First-principles data

With PBE, we obtain for the (1 1 0) surface of cubic LaAu in Fm-3m a surface energy σ of 0.71 J m-2. Calculations on the (1 1 2) surface of tetragonal LaPtGe in I41md with r²SCAN+rVV10 yield a surface energy σ of 1.22 J m-2. With r2SCAN, we obtain for the (2 1 0) surface of cubic CsPbF3 a surface energy σ of 0.14 J m-2. With r²SCAN+rVV10, we obtain for the (011) surface of In3SnBr5 in P-1 a surface energy σ of 0.20 J m-2. With r2SCAN, we obtain for the (101) surface of PbCe2N2 in I4/mmm (remark: perhaps lowered by a distortion) a surface energy σ of 0.74 J m-2. Calculations on the (0 0 1) surface of orthorhombic RaNi12B6 in Cmc21 (alternative slab cut, spin polarization off) with r2SCAN yield a surface energy σ of 1.89 J m-2. Calculations on the (101) surface of PtRhO2N in P21/c with r2SCAN yield a surface energy σ of 1.72 J m-2. Calculations on the (0 0 1) surface of tetragonal IrPtSnP in I4mm (different surface termination) with r2SCAN yield a surface energy σ of 0.23 J m-2.